{"compound": "tetragonal CdLi2SiSe4", "space_group": "I-4", "system": "(100) surface plane", "method": "band alignment in G0W0 (on r2SCAN's bands)", "remark": "about 1.0 eV more on a face of like energy; a learned potential puts a cut that couldn't be used 0.10 J/m² lower", "electron affinity χ at the G_0W_0 level [eV]": 2.96, "depth of the G₀W₀ valence band maximum below the water oxidation level at pH 7 [eV]": 1.82}
{"compound": "LiSi2N3", "space_group": "Cmc21", "system": "(110) surface", "method": "G0W0 from r2SCAN, with the vacuum from r2SCAN", "electron affinity χ at the G_0W_0 level [eV]": -0.33, "ionisation potential of the most stable crystal face from one-shot GW [eV]": 7.10}
{"compound": "tetragonal LaSrH5", "space_group": "I41md", "system": "(110) surface plane", "method": "G0W0 from r2SCAN, with the vacuum from r2SCAN", "remark": "a learned potential puts a cut that couldn't be used 0.13 J/m² lower", "electron affinity χ at the G_0W_0 level [eV]": 2.33, "ionisation potential of the most stable crystal face from one-shot GW [eV]": 4.89}
{"compound": "Sc4O4Se3", "space_group": "Amm2", "system": "(100) surface", "method": "band alignment in G0W0 (on r2SCAN's bands)", "remark": "a learned potential puts a cut that couldn't be used 0.12 J/m² lower; the crystal distorts in a learned potential", "electron affinity χ at the G_0W_0 level [eV]": 4.16, "VBO relative to Si (G_0W_0, lowest-energy facet, positive for a VBM below that of Si) [eV]": -0.19, "G₀W₀ limiting barrier height for carriers from silicon [eV]": -0.19, "ΔEc relative to Si (G₀W₀, lowest-energy surface) [eV]": 0.46}